DFT results

Q: What does DFT-PBEsol give for CIn2S in I-42d (+4.5% axial strain along [110] at fixed cross-section)?
A: The CBM effective mass is 0.05 m_e.

Q: What does DFT-PBEsol give for TiNi2Al5 in P2/m?
A: The ΔE_f is -0.26 eV per atom.

Task: estimate the SG4 result for MnPd4Ti3 in P4/mmm ((001)-plane biaxial strain: -2.4%).
Answer: average DOS within approximately ±0.2 eV of the Fermi level 0.643 states/eV per atom, strain energy 7.862 meV per atom and avg. in-plane stress (+ = tension) -3.181 GPa

Q: What does PBEsol+SOC give for Co4Hf5Mo in P4/mmm?
A: The net magnetic moment μ is 0.19 μB per atom.